Computed values

compound; system; functional; remark; result
a-MoO3 surface (4.1 OH nm⁻²) representing the native oxide of molybdenum; "reaction C4H12NSi* + H2 → C4H13NSi + H* at a full inhibitor layer of bis(dimethylamino)dimethylsilane (bound by SiMe2(NMe2)2 + H* → SiC4H12N* + C2H7N; 2.0 per nm²), slab cell with a surface area of 1.46 nm²"; r2SCAN+rVV10; "this method missed its lab check on layers' densities and losses; from a constrained structure, not a true saddle; one patch of a glass that a learned potential made"; "reaction barrier from the adsorbed state 1.69 eV; ΔETS (vs. separated reactants) 1.55 eV"
amorphous Al2O3 surface bearing 7.2 OH groups per nm²; "reaction O-H* + MoO2(acac)2 → O-MoO2(acac)* + Hacac (MoO2(acac)2 = bis(acetylacetonato)dioxomolybdenum) at a full inhibitor layer of aniline (bound by aniline + OH* → C6H6N* + H2O; 4.5 per nm²), less one molecule per cell,, 1.11 nm² supercell, gas pressure 10 Pa"; transition-state theory on optB88-vdW//r2SCAN+rVV10; "not checked against measurements; a higher saddle may lie on the way; crowded by its periodic images; from a constrained structure, not a true saddle; one patch of a glass that a learned potential made; the slab has a lower form; the top may be a constrained point on the way into the layer; with estimated vibrations"; "base-10 logarithm of the per-site net rate in s⁻¹ at 150 °C, assuming no competing reactions -35.3; base-10 logarithm of the per-site net rate in s⁻¹ at 250 °C, assuming no competing reactions -29.4; base-10 logarithm of the per-site net rate in s⁻¹ at 350 °C, assuming no competing reactions -25.4"
amorphous Si3N4 with surface densities of 4.3 NH2 and 4.3 NH per nm²; (cyclopentadienyl)tris(dimethylamido)hafnium adsorbed, 1.16 nm² supercell, gas pressure 10 Pa; transition-state theory on rev-vdW-DF2//r2SCAN+rVV10; "not checked against measurements; a lower, reacted state exists; one patch of a glass that a learned potential made; the slab has a lower form"; log10 θeq of the intact molecule at 250 °C, neglecting reactions -7.0
bare amorphous HfO2; "reaction Hf(NMe2)4 → Hf(NMe2)3* + NMe2* (Hf(NMe2)4 = tetrakis(dimethylamido)hafnium) at a full inhibitor layer of aniline (bound by aniline → C6H6N* + H*; 1.7 per nm²), less one molecule per cell,, 1.19 nm² cell, gas at 10 Pa"; transition-state theory on optB88-vdW//r2SCAN+rVV10; "not checked against measurements; from a constrained structure, not a true saddle; one patch of a glass that a learned potential made; other bonds change too; the constraint may raise the top; the reference layer relaxed to a lower form; with estimated vibrations"; "base-10 logarithm of the per-site net rate in s⁻¹ at 150 °C, assuming no competing reactions 2.3; base-10 logarithm of the per-site net rate in s⁻¹ at 250 °C, assuming no competing reactions 3.9; base-10 logarithm of the per-site net rate in s⁻¹ at 350 °C, assuming no competing reactions 4.0"
bare Ir(111) slab; "reaction RuCp2 → C10H9Ru* + H* (by C-H scission; RuCp2 = bis(cyclopentadienyl)ruthenium), 1.02 nm² supercell, gas pressure 10 Pa"; transition-state theory on r2SCAN+rVV10; "this method missed its lab check on sticking probabilities; a higher saddle may lie on the way; assumes that the H is carried off; crowded by its periodic images; the adsorbed molecule has a nearly broken bond"; "base-10 logarithm of the per-site net rate in s⁻¹ at 150 °C, assuming no competing reactions -0.9; base-10 logarithm of the per-site net rate in s⁻¹ at 250 °C, assuming no competing reactions 1.8; base-10 logarithm of the per-site net rate in s⁻¹ at 350 °C, assuming no competing reactions 3.5; base-10 logarithm of the per-site net rate in s⁻¹ at 450 °C, assuming no competing reactions 4.1"
bare W(110) slab; "reaction HfCp2Me2 → Hf(C5H5)2Me* + Me* (HfCp2Me2 = bis(cyclopentadienyl)dimethylhafnium) at a full inhibitor layer of butanethiol (bound by BuSH → C4H9S* + ½ H2; 6.1 per nm²), slab cell with a surface area of 1.48 nm²"; optB88-vdW//r2SCAN+rVV10; "not checked against measurements; a surface atom is drawn up, over an unknown barrier; from a constrained structure, not a true saddle"; "ΔETS (vs. separated reactants) 7.84 eV; reaction barrier from the adsorbed state 8.43 eV"
bare Ru(0001) slab; "reaction Ru(acac)2(CO)2 → Ru(acac)2(CO)* + CO* (Ru(acac)2(CO)2 = bis(acetylacetonato)dicarbonylruthenium) at a full inhibitor layer of acetic acid (bound by AcOH → C2H3O2* + ½ H2; 7.6 per nm²), less one molecule per cell,, slab cell with a surface area of 1.57 nm²"; r2SCAN+rVV10; "not checked against measurements; a higher saddle may lie on the way; from a constrained structure, not a true saddle; the inhibitors move aside, over an unknown barrier; the top may be a constrained point on the way into the layer"; "ΔETS (vs. separated reactants) 1.28 eV; shift of the transition-state energy by the inhibitor, inhibited less uninhibited surface, each at its best site 5.10 eV"
wurtzite CoO(0001) with 5.7 bridging OH per nm² (a model of cobalt's native oxide); "reaction Ru(tmm)(CO)3 → C7H5O3Ru* + H* (by C-H scission, and then H2O leaves to the gas; Ru(tmm)(CO)3 = tricarbonyl(trimethylenemethane)ruthenium) at a full inhibitor layer of (dimethylamino)trimethylsilane (bound by SiMe3(NMe2) + H* → SiC3H9* + C2H7N; 2.8 per nm²), 1.40 nm² cell"; r2SCAN+rVV10; not checked against measurements; "ΔE, separated reactants → adsorbed products 2.31 eV; overall reaction energy, separated reactants to separated products 3.47 eV"
pristine (100) surface of TiC; "reaction Ru(EtCp)2 → C14H17Ru* + H* (by C-H scission; Ru(EtCp)2 = bis(ethylcyclopentadienyl)ruthenium) at a full inhibitor layer of butanethiol (bound by BuSH → C4H9S* + H*; 2.5 per nm²), 1.21 nm² supercell, gas pressure 10 Pa"; transition-state theory on rev-vdW-DF2//r2SCAN+rVV10; "not checked against measurements; an unconfirmed saddle; with estimated vibrations"; "Arrhenius activation energy referenced to the adsorbed state at 250 °C 2.26 eV; log10(k/s⁻¹) from the adsorbed state at 250 °C -8.6; lg(k_rev/s⁻¹), T = 250 °C 6.5; log10 of the one-way (forward) rate per site in s⁻¹ at 250 °C, with no reverse reaction -14.9"
hydroxylated (0001) surface of hexagonal La2O3 with 10.0 OH groups per nm²; reaction O-H* + MoF6 → O-MoF5* + HF (with that O pulled off the surface in the product's settled form), slab cell with a surface area of 1.20 nm²; optB88-vdW//r2SCAN+rVV10; "r2SCAN+rVV10 missed its lab check on barriers; a higher saddle may lie on the way; an unconfirmed saddle; includes a surface proton's move; the slab has a lower form; the surface has many forms, and lower ones may exist"; reaction barrier from the adsorbed state 1.69 eV
bare (001) surface of tetragonal β-Mo2N-type W2N; "reaction Ru(EtCp)2 → C14H17Ru* + H* (by C-H scission, on the surface's metal atoms; Ru(EtCp)2 = bis(ethylcyclopentadienyl)ruthenium), 1.46 nm² supercell, gas pressure 10 Pa"; transition-state theory on rev-vdW-DF2//r2SCAN+rVV10; "this method missed its lab check on sticking probabilities; crowded by its periodic images; its electronic state is in doubt; the adsorbed molecule has a nearly broken bond; the slab has a lower form"; "Arrhenius activation energy referenced to the adsorbed state at 250 °C 0.14 eV; log10(k/s⁻¹) from the adsorbed state at 250 °C 11.9"
pristine (100) surface of TiN; "reaction [C4H9S]* + GaCl3 → Cl* + [C4H9S]GaCl2 at a full inhibitor layer of butanethiol (bound by BuSH → C4H9S* + ½ H2; 5.6 per nm²), slab cell with a surface area of 1.78 nm²"; rev-vdW-DF2//r2SCAN+rVV10; "not checked against measurements; other bonds change too; the reference layer relaxed to a lower form"; overall reaction energy, separated reactants to separated products 0.88 eV
bare Cu(111); "dicarbonyl(cyclopentadienyl)cobalt adsorbed on a full inhibitor layer of aniline (bound by aniline → C6H6N* + ½ H2; 5.4 per nm²), 1.48 nm² cell"; r2SCAN+rVV10; -; "smallest separation between an Co atom of the molecule and an H atom of an inhibitor 3.01 Å; precursor Co height above the top non-hydrogen atom of the undisturbed layer 3.4 Å; net QTAIM (Bader) charge of the adsorbed species 0.00 e"
SiOCH model surface of methylated a-SiO2 (2.8 Si-CH3/nm², 1.4 OH/nm²); "reaction O-H* + Co(iPr-amd)2 → O-Co(iPr-amd)* + HiPr-amd (Co(iPr-amd)2 = bis(N,N'-diisopropylacetamidinato)cobalt) at a full inhibitor layer of (dimethylamino)trimethylsilane (bound by SiMe3(NMe2) + H* → SiC3H9* + C2H7N; 0.7 per nm²), 1.45 nm² supercell, gas pressure 10 Pa"; transition-state theory on ωB97M-V//r2SCAN+rVV10; "not checked against measurements; from a constrained structure, not a true saddle; its electronic state is in doubt; one patch of a glass that a learned potential made; the slab may have a lower form; with estimated vibrations"; "base-10 logarithm of the per-site net rate in s⁻¹ at 150 °C, assuming no competing reactions -1.6; base-10 logarithm of the per-site net rate in s⁻¹ at 250 °C, assuming no competing reactions -1.0; base-10 logarithm of the per-site net rate in s⁻¹ at 350 °C, assuming no competing reactions -0.9"
bare Mo(110) slab; "reaction [C4H9S]* + InCp → C5H5* + [C4H9S]In (InCp = (cyclopentadienyl)indium) at a full inhibitor layer of butanethiol (bound by BuSH → C4H9S* + ½ H2; 5.9 per nm²), less one molecule per cell,, 1.54 nm² supercell, gas pressure 10 Pa"; transition-state theory on optB88-vdW//r2SCAN+rVV10; "not checked against measurements; from a constrained structure, not a true saddle; with estimated vibrations"; "base-10 logarithm of the per-site net rate in s⁻¹ at 150 °C, assuming no competing reactions -18.0; base-10 logarithm of the per-site net rate in s⁻¹ at 250 °C, assuming no competing reactions -13.4; base-10 logarithm of the per-site net rate in s⁻¹ at 350 °C, assuming no competing reactions -10.3"
Si(100)-(2×1), with one NH2 and one H on each dimer, and every NH2 on the same side of the row; "tetrakis(dimethylamido)hafnium adsorbed on a full inhibitor layer of butanethiol (bound by BuSH + NH2* → C4H9S* + NH3; 3.4 per nm²), 1.18 nm² cell"; transition-state theory on HSE06-D3(BJ)//r2SCAN+rVV10; "not checked against measurements; with estimated vibrations"; log10(k_des/s⁻¹) for molecular desorption at 150 °C 12.2